Calculated properties

Q: What does r²SCAN give for the Lu-Zn compound LuZn₂ in Imma?
A: The cell volume per atom is 18 Å3/atom.

Q: What does r²SCAN give for diopside-type CaMgGe₂O₆?
A: The density is 4.28 g/cc, the decomposition energy (negative if stable) is -18 meV per atom and the E_coh is 5.32 eV per atom.

Q: What does the free ion's multiplets give for the cesium cerium iodide Cs₂CeI₆ in Fm-3m?
A: The effective magnetic moment of the free f ion at 300 K is 2.6 Bohr magnetons.

Q: What does r²SCAN give for ordered Sr₀.₅Ca₁.₅Cu in Amm2?
A: The ΔH_f is -0.1 eV per atom.